tetragonal SrBiSe<sub>2</sub>F(112) slab (space group P4/nmm, no. 129), top layer SrSe, then Bi, from the bulk band edges
functional: r²SCAN+rVV10
ionization energy: 4.76 eV

triclinic Cu<sub>2</sub>ZnSnSe<sub>3</sub>S(1-10) slab (space group P1, no. 1), top layer CuSnSeS, then CuSe, from the bulk band edges
functional: HSE06
ionization energy: 5.46 eV

KHTeOF4 (space group P21), (001) surface, ending in O over HF, from the bulk band edges
functional: r2SCAN
ionization energy: 7.65 eV

rhombohedral Sr<sub>14</sub>Al<sub>8</sub>Ge<sub>3</sub>(0001) slab (space group R-3, no. 148), top layer half a layer of Sr, then Al, from the bulk band edges
functional: HSE06
ionization energy: 2.75 eV

NH4LiSO4 (space group Pna21), (010) surface, ending in H over H, NO and 2 H, from the bulk band edges
functional: HSE06
ionization energy: 7.25 eV

orthorhombic CuCrSnS<sub>4</sub>(001) slab (space group Imma, no. 74), top layer 2 S, then 2 Sn, from the bulk band edges
functional: HSE06
ionization energy: 5.99 eV

rhombohedral CaNi<sub>4</sub>O<sub>8</sub>(01-12) slab (space group R-3m, no. 166), top layer 2 O, then CaNi<sub>2</sub>, from the bulk band edges
functional: r²SCAN+U
ionization energy: 5.19 eV

PbSb2O6-type SrSb2O6 (space group P-31m), (10-10) surface, ending in half a plane of SrO2 over Sb, from the bulk band edges
functional: r2SCAN
ionization energy: 7.07 eV

beta-Gd<sub>2</sub>Mo<sub>3</sub>O<sub>12</sub>(001) slab (space group P-42<sub>1</sub>m, no. 113), top layer O, then Mo, from the bulk band edges
functional: r2SCAN
ionization energy: 9.14 eV

orthorhombic BaTb<sub>2</sub>S<sub>4</sub>(100) slab (space group Pnma, no. 62), top layer Ba, then S, from the bulk band edges
functional: r²SCAN+rVV10
remark: 4f levels left out
ionization energy: 4.55 eV

hexagonal Ba<sub>5</sub>As<sub>3</sub>(10-11) slab (space group P6<sub>3</sub>/mcm, no. 193), top layer Ba, then As, from the bulk band edges
functional: HSE06
ionization energy: 2.67 eV

orthorhombic ZnGeAsP(110) slab (space group I2<sub>1</sub>2<sub>1</sub>2<sub>1</sub>, no. 24), top layer ZnGeP<sub>2</sub>, then ZnGeAs<sub>2</sub>, from the bulk band edges
functional: HSE06
ionization energy: 5.47 eV

orthorhombic Rb<sub>3</sub>PO<sub>4</sub>(100) slab (space group Pnma, no. 62), top layer O, then 2 Rb, from the bulk band edges
functional: r2SCAN
ionization energy: 5.09 eV

orthorhombic Sr<sub>5</sub>Al<sub>2</sub>As<sub>6</sub>(010) slab (space group Pbam, no. 55), top layer Sr, then Sr and As, from the bulk band edges
functional: HSE06
ionization energy: 1.95 eV

monoclinic NaGa(NH<sub>2</sub>)<sub>4</sub>(010) slab (space group P2<sub>1</sub>/c, no. 14), top layer 2 H (out of N<sub>6</sub>H<sub>4</sub>), then N (out of NaGaNH<sub>2</sub>), 2 H, H, NaGaH<sub>2</sub> (out of NaGaNH<sub>2</sub>), H, N<sub>6</sub>H<sub>2</sub> (out of N<sub>6</sub>H<sub>4</sub>), H and NaGaNH<sub>2</sub>, from the bulk band edges
functional: r²SCAN+rVV10
ionization energy: 5.76 eV

rhombohedral Nb<sub>2</sub>Ru<sub>3</sub>Ge<sub>2</sub>(01-15) slab (space group R3m, no. 160), top layer Nb, then Ru and Ge, from the bulk band edges
functional: r2SCAN
ionization energy: 3.92 eV

trigonal SrIrTeO<sub>6</sub>(0001) slab (space group P312, no. 149), top layer half a layer of Sr, then 3 O, from the bulk band edges
functional: r2SCAN
ionization energy: 2.96 eV

tetragonal KPdPS<sub>4</sub>(112) slab (space group P4<sub>2</sub>/mnm, no. 136), top layer half a layer of P, then S, from the bulk band edges
functional: r²SCAN+rVV10
ionization energy: 5.55 eV

(1 0 1) Cs2PdI2Br4 surface (space group I4/mmm), a half layer of I termination above Cs, from the bulk band edges
functional: r²SCAN+rVV10
ionization energy: 5.68 eV

monoclinic LaMoO<sub>4</sub>F(11-1) slab (space group C2/m, no. 12), top layer O, then MoO and O, from the bulk band edges
functional: HSE06
ionization energy: 10.09 eV

monoclinic Ag<sub>2</sub>CdSiTeS<sub>3</sub>(110) slab (space group Cm, no. 8), top layer half a layer of Cd, then S, from the bulk band edges
functional: r2SCAN
ionization energy: 5.48 eV

SrIn2Se4 (space group Fddd), (001) surface, ending in half a plane of Se over 2 Sr, 2 Se, In, In, 4 Se, In, In, 2 Se, 2 Sr, 2 Se and In, from the bulk band edges
functional: HSE06
ionization energy: 5.69 eV

orthorhombic Pb<sub>6</sub>O<sub>4</sub>(BO<sub>3</sub>)(NO<sub>3</sub>) (space group Pmmn, no. 59), (011) surface plane, top layer O, then O, from the bulk band edges
functional: HSE06
ionization energy: 6.23 eV

LuBiO3 (space group C2/c), (11-1) surface, ending in O over BiO, from the bulk band edges
functional: r2SCAN
ionization energy: 7.03 eV